gaseous ZrF4(thf), thf: tetrahydrofuran | PBE0-D3(BJ) | shortest Zr-F distance (centre to ligand) 1.905 Å | longest Zr-F distance (centre to ligand) 1.915 Å | Zr-O distance (centre to ligand) 2.325 Å | intrinsic atomic orbital charge on the central Zr 1.93 e | Bader charge on the central Zr 2.80 e
gaseous ZrF4(NHMe2)⁺, doublet, in loosely held pieces, cation of: (dimethylamine)tetrafluorozirconium | ωB97X-D3(BJ) | shortest Zr-F distance 1.882 Å | Zr-N distance 4.706 Å
gaseous ZrF4(CO) | PBE0-D3(BJ) | shortest Zr-F distance (centre to ligand) 1.892 Å | longest Zr-F distance (centre to ligand) 1.903 Å | Zr-C distance (centre to ligand) 2.732 Å | intrinsic atomic orbital charge on the central Zr 1.90 e | Bader charge on the central Zr 2.78 e